Computed values

Compound & Space group & System & Functional & Remark & Result & experimental value \\
\hline
LiNiO2 (lithium nickelate) & P4/mmm & using the LiTiO2 cell parameters & PBEsol & - & mean density of states in a window of roughly ±0.2 eV centred on EF 0.777 states/eV per atom; mean Fermi speed 3.240 10⁵ m/s; DOS spin polarization near EF -19.60 %; Hill shear modulus 73.96 GPa; modulus of elasticity (Hill average) 182.8 GPa; elastic constant C11 179.3 GPa & - \\
B2 HfRu & Pm-3m & - & optB88-vdW & - & mean density of states in a window of roughly ±0.2 eV centred on EF 0.244 states/eV per atom; mean Fermi speed 6.755 10⁵ m/s; Hill shear modulus 96.53 GPa; modulus of elasticity (Hill average) 249.4 GPa; elastic constant C11 379.6 GPa; elastic constant C12 109.7 GPa & - \\
KSn2 & Fd-3m & - & PBEsol & doubtful & mean density of states in a window of roughly ±0.2 eV centred on EF 0.928 states/eV per atom & - \\
MoCo3GeSi3 & R3 & at 6 gigapascals & PBEsol & - & mean density of states in a window of roughly ±0.2 eV centred on EF 0.725 states/eV per atom & - \\
MnFeNi2 & I-4m2 & - & r2SCAN & not the ground state & mean density of states in a window of roughly ±0.2 eV centred on EF 0.428 states/eV per atom; mean Fermi speed 4.694 10⁵ m/s; DOS spin polarization near EF -34.15 %; largest on-site spin moment 3.535 Bohr magnetons & - \\
Mg4PdZn & C2/m & -0.5% uniaxial strain along [010] & LDA & - & mean density of states in a window of roughly ±0.2 eV centred on EF 0.286 states/eV per atom & - \\
MnPt3 & Pm-3m & on the lattice of MnCo3 & PBEsol & - & mean density of states in a window of roughly ±0.2 eV centred on EF 1.062 states/eV per atom; largest on-site spin moment 0.000 Bohr magnetons & unstrained MnPt3 (phase not stated): ordered moment = 3.6 μB (for Mn, 77 K, atomically ordered) \\
GaTaSe4 & Cmmm & - & PBEsol & - & mean density of states in a window of roughly ±0.2 eV centred on EF 0.196 states/eV per atom & - \\
TaVCN & Pmm2 & - & PBE & - & mean density of states in a window of roughly ±0.2 eV centred on EF 0.677 states/eV per atom & - \\
Ag3Sb & Pmm2 & - & PBE+D3(BJ) & - & mean density of states in a window of roughly ±0.2 eV centred on EF 0.276 states/eV per atom; mean Fermi speed 8.901 10⁵ m/s & - \\
CdGeSe2 & P-6m2 & - & r²SCAN+rVV10 & doubtful & mean density of states in a window of roughly ±0.2 eV centred on EF 0.288 states/eV per atom & - \\
1T-iron(II) chloride & P-3m1 & - & PBE & - & mean density of states in a window of roughly ±0.2 eV centred on EF 0.757 states/eV per atom; mean Fermi speed 1.612 10⁵ m/s; DOS spin polarization near EF -100 %; largest on-site spin moment 3.534 Bohr magnetons & FeCl2 (hexagonal, R-3m): ordered moment = 4.4 μB (for Fe, neutron diffraction) \\
HfTaNbC3 & P3m1 & uniaxial strain ∥ [0001]: -3% & PW91 & - & mean density of states in a window of roughly ±0.2 eV centred on EF 0.265 states/eV per atom & - \\
Sn3C & Pmn2_1 & - & PBEsol & - & mean density of states in a window of roughly ±0.2 eV centred on EF 0.411 states/eV per atom & - \\
HfZrCN & P3m1 & - & PW91 & - & mean density of states in a window of roughly ±0.2 eV centred on EF 0.315 states/eV per atom; mean Fermi speed 5.107 10⁵ m/s & - \\
TiTe2 & - & sheet & PBE+SOC & - & mean density of states in a window of roughly ±0.2 eV centred on EF 0.503 states/eV per atom & - \\
HfNbCN & R3m & at 5 gigapascals & WC & - & mean density of states in a window of roughly ±0.2 eV centred on EF 0.328 states/eV per atom; mean Fermi speed 6.720 10⁵ m/s & - \\
HfTa3Si4 & Pm & - & PBEsol & - & mean density of states in a window of roughly ±0.2 eV centred on EF 0.480 states/eV per atom & - \\
rocksalt indium(III) phosphide & - & - & PBEsol+SOC & - & mean density of states in a window of roughly ±0.2 eV centred on EF 0.548 states/eV per atom; mean Fermi speed 7.202 10⁵ m/s & - \\
LiAu2Sb2 & I4/mmm & - & PBE & - & mean density of states in a window of roughly ±0.2 eV centred on EF 0.281 states/eV per atom & - \\
Cu2Co5Ni & P4/mmm & - & LDA & - & mean density of states in a window of roughly ±0.2 eV centred on EF 1.198 states/eV per atom; DOS spin polarization near EF -66.52 %; largest on-site spin moment 1.567 Bohr magnetons & - \\
Mg3SnSe2Te2 & Pmmm & - & r2SCAN & - & mean density of states in a window of roughly ±0.2 eV centred on EF 0.044 states/eV per atom & - \\
SrAg3AuSb2 & R3m & - & PBEsol & - & mean density of states in a window of roughly ±0.2 eV centred on EF 0.177 states/eV per atom & - \\
AlB2-type niobium diboride & P6/mmm & uniaxial strain ∥ [0001]: -2% & LDA & - & mean density of states in a window of roughly ±0.2 eV centred on EF 0.318 states/eV per atom; mean Fermi speed 8.435 10⁵ m/s & - \\